r2SCAN+rVV10 run on amorphous SiOCN with 11 at.% H (Si40O40N18C10H14 model), reaction Si-N + HBr → Si-Br + H-N of one molecule with one Si-N bond, at one 1.74 Å bond picked as typical, with the attacked Si bonded to 3 O and 1 N, and the leaving N to 1 H and 2 Si at angles of 107° and 139° to the bond (remark: the glass is a bond-switching model) finished: ΔZPE of the pre-reaction complex (vs. free molecule + bare glass) = 0.05 eV